fluorine-passivated Si(100)-2×1 surface with a single F on every dimer atom, C atom (bonded to H, 2 C and O) of intact adsorbed AlMe2(OiPr), adsorption density 0.85 nm⁻²; PBEsol ΔSCF on r²SCAN+rVV10 geometries (remark: not checked against measurements; at best metastable, as a reacted form is lower; less sure, as electrons probably drifted into a level that the hole pulls down); core-level C 1s binding-energy shift (relative to C bonded to H, O and 2 C in gaseous AlMe2(OiPr)) 0.83 eV
gaseous ScH2, name: scandium dihydride; binary-encounter-Bethe (BEB) theory on G0W0 levels//ωB97X-D3(BJ) (remark: not checked against measurements); total electron-impact ionization cross section at 50 eV 6.06 Å²; total electron-impact ionization cross section at 70 eV 5.99 Å²; total electron-impact ionization cross section at 100 eV 5.56 Å²; total electron-impact ionization cross section at 200 eV 4.19 Å²; total electron-impact ionization cross section at 500 eV 2.39 Å²; total electron-impact ionization cross section at 1000 eV 1.43 Å²
4H-silicon carbide (P6₃mc), H-vacancy pair (Hᵢ–V_C), h configuration on the C sublattice, M(q = +2) = 1 μ_B, M(q = +1) = 0 μ_B, with the q = +1 state metastable; r2SCAN (remark: one charge is never the lowest (negative U); such values missed their lab check); emission width at 0 K (electron capture at charge +2) 0.37 eV
the reaction COH* → OH* + C* on Al-terminated D023-ZrAl3(110); optB88-vdW//rev-vdW-DF2 (remark: the same calculation in rev-vdW-DF2 missed its lab check; the top lies below the separated reactants or products); activation barrier from the adsorbed reactant -0.07 eV
homogeneous gas reaction in which SiHCl₃ and GeH₄ swap ligands to yield SiH₂Cl₂ and GeH₃Cl; transition-state theory with Eckart tunneling on ωB97M-V//ωB97X-D3(BJ) (remark: not checked against measurements); log10 of the reaction probability per collision (100 °C, high-pressure limit) -31.5; log10 of the reaction probability per collision (200 °C, high-pressure limit) -25.6; log10 of the reaction probability per collision (300 °C, high-pressure limit) -21.7; log10 of the reaction probability per collision (400 °C, high-pressure limit) -19.0
molybdenum (Mo) (Im3̄m), periodically ordered alloy containing 1 Sn_Mo per 16 Mo lattice sites, Mo₁₅Sn (Pm-3m), neutral cell, [100] uniaxial tension with lateral and shear stresses relaxed; r2SCAN (remark: not checked against measurements; earlier instabilities weren't tested); ideal tensile strength (first peak of the true stress) 24.1 GPa; engineering tensile strain at the peak stress 12.5 %; change in the ideal tensile strength from the pure host's -23.7 %
non-crystalline Al₂O₃ layer over a non-crystalline InGaZnO₄ underlayer, O vacancy with added 2 Cl (charge +2; 1.2 Å into the amorphous InGaZnO4 from the interface; nearest its centre are Cl at 1.0 Å, Cl at 2.0 Å and O at 2.0 Å) in a stack; PBEsol on HSE06 geometries (remark: atoms' shifts narrowly missed their lab check; one small model of the interface; includes a wider rearrangement of the stack); initial-state O 1s binding-energy shift caused by the defect (one atom 2.0 Å from the defect's centre) 2.97 eV; initial-state Al 2p binding-energy shift caused by the defect (one atom 2.1 Å from the defect's centre) 1.26 eV; initial-state O 1s binding-energy shift caused by the defect (one atom 2.5 Å from the defect's centre) 0.58 eV; initial-state Ga 2p binding-energy shift caused by the defect (one atom 2.7 Å from the defect's centre) 0.39 eV; initial-state O 1s binding-energy shift caused by the defect (one atom 2.9 Å from the defect's centre) 0.57 eV; initial-state Zn 2p binding-energy shift caused by the defect (one atom 3.1 Å from the defect's centre) 0.83 eV
a-In–Ga–Zn–O with cation ratio In:Ga:Zn = 1:1:4, Zn atom (bonded to 4 O and 1 H; to 4 O without the defect; 2.19 Å from the defect) at an O vacancy holding two H (charge 0; as two H on metals; the missing O was bonded to 1 In, 1 Ga and 2 Zn; nearest metals Ga at 1.8 Å, Zn at 2.1 Å, In at 2.4 Å, Zn at 2.6 Å and Ga at 3.3 Å); HSE06 on r²SCAN geometries (remark: such values missed their lab check; a learned potential made the glass); quadrupole coupling C_Q of ⁶⁷Zn -23.1 MHz